{"compound": "methylated amorphous SiO2 with 2.8 Si-CH3/nm² and 1.4 OH/nm² (model of SiOCH)", "system": "reaction O-H* + HfCpCl3 → O-HfCl3* + CpH (HfCpCl3 = trichloro(cyclopentadienyl)hafnium), 1.45 nm² supercell", "method": "r²SCAN+rVV10", "remark": "one patch of a glass that a learned potential made; the slab may have a lower form", "net Bader charge of the reacting O atom at the TS [e]": -1.48, "net Bader charge of the reacting H atom at the TS [e]": 0.44, "net Bader charge of the reacting Hf atom at the TS [e]": 2.46}